{"formula": "shorted capacitor of polar (Pca21) Hf0.5Zr0.5O2 (001) on Ti-ended TiN(111) and under Ta-ended TaN(111)", "case": "8 cation planes thick, ordered alloy, rock-salt TiN and rock-salt TaN strained to fit the film, abrupt single-domain model, polarization counted from cubic fluorite, polarized away from the top interface, at the interface that the polarization points toward", "xc": "r²SCAN+rVV10", "remark": "not checked against measurements; an electrode reconstructed; the film became distorted at an interface; the film reconstructed here", "areal density of contacts between zirconium in the film and titanium in the electrode [per nm²]": 13.9, "shortest Zr(film)–Ti(electrode) distance [Å]": 2.88, "avg. contact length, film Zr to electrode Ti [Å]": 3.37}